{"formula": "hafnium(IV) silicate (HfSiO₄)", "sg": "Cmmm, #65", "case": "(010) surface, 13.1 Å thick film", "xc": "r2SCAN", "ionization potential [eV]": 7.50}
{"formula": "GeSi₃O₈", "sg": "P4̄, #81", "xc": "PBE", "lattice constant a [Å]": 5.019, "lattice constant c [Å]": 7.480}
{"formula": "Cd₂Zn₆S₇Se", "sg": "P3m1, #156", "case": "neutral zinc monovacancy (V_Zn) (site 3 of 6), simulation box of 48 atoms", "xc": "PBEsol", "theoretical widest gap near the Fermi level [eV]": 1.210, "theoretical gap between filled and empty levels [eV]": 0.000}
{"formula": "Sr2AgAuBi2", "sg": "P-6m2", "case": "(11-20) surface, 9.8 Å film", "xc": "PBE+D3(BJ)", "remark": "doubtful: it includes the strain energy of another functional's geometry", "surface energy [J/m²]": 0.85}
{"formula": "Mg₂Cd₂Zn₂S₅O", "sg": "Cm, #8", "xc": "SevenNet-l3i5 (machine-learned potential)", "shear modulus (Hill average) [GPa]": 20.15, "Young's modulus (Hill average) [GPa]": 54.46, "highest zone-centre vibration of the computed cell [cm⁻¹]": 401.9, "energy of mixing from MgCdZnO3 and MgCdZnS3 in the Cmc21 structure [meV/atom]": 40.16}
{"formula": "BiSbTe₃", "sg": "P2/m, #10", "case": "ultrathin sheet, 1 ML", "xc": "PBE0@PBE", "theoretical band gap [eV]": 1.79}
{"formula": "thortveitite-type cadmium pyrovanadate", "xc": "B3LYP", "theoretical band gap [eV]": 4.18}
{"formula": "Pb₆S₅Se", "sg": "C2/m, #12", "case": "(100) surface, 19.2 Å thick film", "xc": "r2SCAN", "electron affinity [eV]": 4.01}
{"formula": "GeSi₅N₈", "sg": "Pm, #6", "case": "neutral interstitial lithium (Liᵢ), simulation box of 28 atoms", "xc": "GFN1-xTB (tight binding)", "theoretical gap between filled and empty levels [eV]": 0.000}
{"formula": "HfTaN₂", "sg": "P6̄m2, #187", "case": "(112̄0) surface, 9.0 Å thick film", "xc": "CHGNet 0.3.0 (machine-learned potential)", "surface energy [J/m²]": 1.08}
{"formula": "Hf2ZrSe6", "sg": "C2/m", "case": "Bi substituting for Se (next to 3 Hf), 1 in 36", "xc": "PET-OMat-S+D3(BJ) (machine-learned potential)", "substitution energy [eV]": 2.77}
{"formula": "chalcopyrite NaPN₂", "sg": "I4̄2d, #122", "case": "(110) surface, 7.0 Å thick film", "xc": "HSE06+D3(BJ)-ATM", "theoretical band gap [eV]": 4.31}
{"formula": "Mg₃ZnO₄", "sg": "Cmmm, #65", "xc": "BLYP+D3", "remark": "doubtful", "hole mass (harmonic mean over directions) [m_e]": 1.596}
{"formula": "LaY3P4", "sg": "I4/mmm", "case": "(100) surface, 11.6 Å film", "xc": "PBE", "surface energy [J/m²]": 0.65}
{"formula": "quaternary Heusler VFeCoAl", "sg": "F-43m", "case": "(110) surface, 8.0 Å film", "xc": "PBEsol", "theoretical band gap [eV]": 0.00}
{"formula": "elemental cadmium (Cd)", "sg": "I4/mmm, #139", "case": "(101) surface, 13.9 Å thick film", "lab value": "Cd (phase not stated): mean surface energy 0.675 J/m² (563 to 573 K)", "xc": "r2SCAN+rVV10", "remark": "doubtful: it includes the strain energy of another functional's geometry", "surface energy [J/m²]": 0.93}